Calculated properties

Q: What does Boltzmann equation in r²SCAN, with Ga's mass set to 52 give for gallium vanadate (GaVO$_4$) (space group No. 63) (temperature: 300, mass of: Ga, mass: 52.0)?
A: The share of κ$_{lat}$ due to interband phonon tunnelling at 300 K (r2SCAN, Boltzmann equation, mass substitution on one element) is 2.72 %, the 4-phonon to total scattering rate ratio τ$_{4ph}$⁻¹/τ$_{tot}$⁻¹ for heat-carrying modes with one element's mass rescaled (phonon BTE, r2SCAN, 300 K) is 3.5 %, the κ-weighted median phonon MFP at 300 K with mass substitution on one element (Boltzmann transport, r2SCAN meta-GGA) is 46.3 nm, the lattice thermal conductivity along the a axis at 300 K from the Boltzmann transport equation in r2SCAN with the atomic mass of one element changed is 16.55 W/mK, the b-direction κ$_{ph}$ at 300 K from the Peierls–Boltzmann equation at the r²SCAN level, with one element assigned a different atomic mass is 12.58 W/mK and the c-axis lattice thermal conductivity at 300 K from the Boltzmann transport equation in r2SCAN with the atomic mass of one element altered is 11.76 W/mK.

Q: What does r²SCAN+rVV10 give for the (110) surface of BaZn2O3 (space group Cmc21)?
A: The γ$_{surf}$ is 0.9 J m⁻².

Q: What does hybrid DFT (HSE06) give for Cs2MnF5 (space group P4/mmm)?
A: The birefringence Δn (λ = 193 nm, HSE06 bands) is 0.044 and the refractive index n at 193 nm from the HSE06 band structure is 1.72.

Q: What does Meep, on r²SCAN give for Ti$_2$ON (space group No. 123)?
A: The wire-grid polarizer extinction ratio at 248 nm is 12.8 dB and the WGP transmission T (λ = 248 nm) is 58 %.

Task: estimate the DFT (r2SCAN) result for Nb4SiC2 (space group Cmcm).
Answer: E$_f$ -0.7 eV per atom

Task: estimate the r²SCAN+U result for a (010)-oriented surface of mercurous tungstate (Hg$_2$WO$_4$) (space group No. 15).
Answer: IP 7.1 eV

Q: What does DFT (r2SCAN) give for chalcopyrite BeSnAs2 (space group I-42d)?
A: The volume is 22 A^3/atom.

Measurements on FeS (mackinawite, P4/nmm) find a density of 4.3 g/cm³ (natural mineral, minor Ni, calculated from X-ray cell). Measurements on FeS (phase not stated) find a cohesive energy of 792 kJ/mol (heats of formation).
Q: What does DFT (r2SCAN) give for mackinawite (FeS) (space group P4/nmm) (no spin)?
A: The volumetric mass density is 4.39 g/cm³, the energy of cohesion is 4.10 eV per atom and the density of states at the Fermi level is 0.408 per eV per atom.

Task: estimate the DFT (r2SCAN) result for ScTiSn (space group No. 129).
Answer: volumetric mass density 5.41 g/cm³, E$_{compound}$ − E$_{competing}$ phases -7 meV per atom, energy of cohesion 4.58 eV per atom and density of states at the Fermi level 0.63 per eV per atom

Q: What does DFT (r2SCAN) give for Zr$_4$RhSi (space group No. 65)?
A: The volumetric mass density is 7.01 g/cm³, the E$_{compound}$ − E$_{competing}$ phases is 18 meV per atom, the energy of cohesion is 6.17 eV per atom and the density of states at the Fermi level is 0.82 per eV per atom.

Task: estimate the DFT (r2SCAN) result for the ZnIn$_2$SiN$_4$ (102) surface (space group No. 121).
Answer: γ$_{surf}$ 1.8 J m⁻²

Experimentally, SrWO4 (I41/a) has a formation enthalpy of -398.3 kcal/mol, or -2.879 eV/atom (298 K).
Q: What does r²SCAN+U give for scheelite SrWO4 (space group I41/a)?
A: The E$_f$ is -2.8 eV per atom.